crystal  symmetry  case  method  remark  result
Ni4SnSb  P4mm, No. 99  +4.5% shear strain between [001] and [110]  PBEsol  -  D(E) averaged from about 0.2 eV below to about 0.2 eV above E_F 0.689 states/eV per atom; elastic strain energy 4.149 meV/atom; shear stress τ 2.022 GPa
Fe3Ge  Pm-3m, No. 221  -  PBEsol  -  D(E) averaged from about 0.2 eV below to about 0.2 eV above E_F 0.771 states/eV per atom; average v_F 2.393 10⁵ m/s; spin polarization near the Fermi level -65.52 %; shear modulus (VRH average) 73.28 GPa; E_Hill 197.1 GPa; C11 259.7 GPa
Mn6AlGe  P-6m2  -  r²SCAN+rVV10  not the ground state  D(E) averaged from about 0.2 eV below to about 0.2 eV above E_F 0.670 states/eV per atom; spin polarization near the Fermi level -35.17 %; largest local magnetic moment (spin contribution) 3.482 μB
Ni5Mn2Sb  I4/mmm, No. 139  -  r2SCAN  -  D(E) averaged from about 0.2 eV below to about 0.2 eV above E_F 0.523 states/eV per atom; shear modulus (VRH average) 82.71 GPa; E_Hill 213.2 GPa; largest local magnetic moment (spin contribution) 3.695 μB; ν (Hill average) 0.289; longitudinal wave velocity of the polycrystalline aggregate 5.591 km/s
Ti2AlC MAX phase  P63/mmc, No. 194  +4.5% biaxial strain in the (10-10) plane, other dimensions held  HSE03  -  D(E) averaged from about 0.2 eV below to about 0.2 eV above E_F 0.268 states/eV per atom; elastic strain energy 58.92 meV/atom; mean in-plane stress σ_∥ (positive = tensile) 13.62 GPa
YFeIrSi2  I-4m2  -1% biaxial strain in the (001) plane  optB86b-vdW  -  D(E) averaged from about 0.2 eV below to about 0.2 eV above E_F 0.471 states/eV per atom
RuFe2ZnC  P4/mmm  -  mBEEF  -  D(E) averaged from about 0.2 eV below to about 0.2 eV above E_F 0.609 states/eV per atom; spin polarization near the Fermi level -54.90 %; largest local magnetic moment (spin contribution) 2.312 μB
Nb3Cu  Pm-3n  on the lattice of Nb3Au  r²SCAN-L  -  D(E) averaged from about 0.2 eV below to about 0.2 eV above E_F 1.495 states/eV per atom
LiTiHf2O6  I4/m, No. 87  -  PBEsol  -  D(E) averaged from about 0.2 eV below to about 0.2 eV above E_F 0.399 states/eV per atom
ZrNb3Os  R3m  -  WC  -  D(E) averaged from about 0.2 eV below to about 0.2 eV above E_F 0.891 states/eV per atom
Sr2CoGe  R3m, No. 160  -2% uniaxial strain along [0001]  PBEsol+SOC  -  D(E) averaged from about 0.2 eV below to about 0.2 eV above E_F 1.043 states/eV per atom; elastic strain energy 1.443 meV/atom; uniaxial stress (+ tensile, − compressive) -0.766 GPa
Hf2NiAl3  R-3m  -  PBEsol  -  D(E) averaged from about 0.2 eV below to about 0.2 eV above E_F 0.873 states/eV per atom; shear modulus (VRH average) 92.12 GPa; E_Hill 226.5 GPa; C11 262.2 GPa; C12 68.65 GPa; C13 80.77 GPa
AgCuPS4  I-4, No. 82  -  PBEsol  -  D(E) averaged from about 0.2 eV below to about 0.2 eV above E_F 0.661 states/eV per atom
Sc4NiPt2Co  R-3m  -  PBEsol  -  D(E) averaged from about 0.2 eV below to about 0.2 eV above E_F 0.631 states/eV per atom
Ti6AlPb  P-6m2, No. 187  -  WC  doubtful: the average over energy may be far from the value at the Fermi level itself, and can even change the other way  D(E) averaged from about 0.2 eV below to about 0.2 eV above E_F 0.923 states/eV per atom
BaHgCu2P2  P-3m1, No. 164  -  PBEsol  -  D(E) averaged from about 0.2 eV below to about 0.2 eV above E_F 0.231 states/eV per atom
CaLaIrZn  Amm2  -2.25% uniaxial strain along [001]  HSE06  -  D(E) averaged from about 0.2 eV below to about 0.2 eV above E_F 0.498 states/eV per atom; average v_F 4.341 10⁵ m/s; elastic strain energy 2.194 meV/atom; uniaxial stress (+ tensile, − compressive) -1.295 GPa
PdTeSe  Pmn21, No. 31  -  SCAN+rVV10  -  D(E) averaged from about 0.2 eV below to about 0.2 eV above E_F 0.526 states/eV per atom
AuAg2Sn4  C2/m, No. 12  -3% biaxial strain in the (001) plane  PBEsol  -  D(E) averaged from about 0.2 eV below to about 0.2 eV above E_F 0.372 states/eV per atom; elastic strain energy 11.65 meV/atom; mean in-plane stress σ_∥ (positive = tensile) -2.285 GPa
CrPt4  I4/m  on the lattice of CrRh4  LDA  -  D(E) averaged from about 0.2 eV below to about 0.2 eV above E_F 1.102 states/eV per atom
La2Cu2AlInGa4  Pmm2  -1.5% biaxial strain in the (100) plane  HSE06  -  D(E) averaged from about 0.2 eV below to about 0.2 eV above E_F 0.226 states/eV per atom; elastic strain energy 5.056 meV/atom; mean in-plane stress σ_∥ (positive = tensile) -2.684 GPa
Hf3Pd2Al3  P-62m, No. 189  -1% uniaxial strain along [1-100]  HSE06  -  D(E) averaged from about 0.2 eV below to about 0.2 eV above E_F 0.431 states/eV per atom; elastic strain energy 0.645 meV/atom; uniaxial stress (+ tensile, − compressive) -1.116 GPa
Ni4Ag3In3  P2/m  -  HISS  -  D(E) averaged from about 0.2 eV below to about 0.2 eV above E_F 0.314 states/eV per atom
Mg5NiIn  P4/mmm, No. 123  +1.5% biaxial strain in the (001) plane  r2SCAN  -  D(E) averaged from about 0.2 eV below to about 0.2 eV above E_F 0.378 states/eV per atom; mean in-plane stress σ_∥ (positive = tensile) 1.103 GPa
V5Fe  Cmmm, No. 65  -  r2SCAN  -  D(E) averaged from about 0.2 eV below to about 0.2 eV above E_F 0.981 states/eV per atom
Ti2Co3Zn  R-3m, No. 166  -  HSE06  -  D(E) averaged from about 0.2 eV below to about 0.2 eV above E_F 0.686 states/eV per atom
Li2PtAl  F-43m  -  LDA  -  D(E) averaged from about 0.2 eV below to about 0.2 eV above E_F 0.339 states/eV per atom; average v_F 8.637 10⁵ m/s; shear modulus (VRH average) 43.38 GPa; E_Hill 113.5 GPa; C11 125.5 GPa; C12 85.56 GPa
Ti2NbS3Te3  P3m1, No. 156  on the lattice of Hf2NbS3Te3  SOGGA  -  D(E) averaged from about 0.2 eV below to about 0.2 eV above E_F 0.736 states/eV per atom
Co3Si2  R-3m, No. 166  -  PBEsol  -  D(E) averaged from about 0.2 eV below to about 0.2 eV above E_F 0.978 states/eV per atom; spin polarization near the Fermi level -31.67 %; largest local magnetic moment (spin contribution) 0.223 μB
BaPd2As2  C2/m, No. 12  at 3 GPa  LDA  doubtful  D(E) averaged from about 0.2 eV below to about 0.2 eV above E_F 0.480 states/eV per atom
Co7Pt  Fm-3m, No. 225  +3% biaxial strain in the (001) plane, other dimensions held  PBEsol+SOC  -  D(E) averaged from about 0.2 eV below to about 0.2 eV above E_F 1.259 states/eV per atom; largest local magnetic moment (spin contribution) 1.782 μB; largest orbital moment magnitude on any atom 0.081 μB
NbIrCo  P63/mmc, No. 194  -  LDA  -  D(E) averaged from about 0.2 eV below to about 0.2 eV above E_F 0.780 states/eV per atom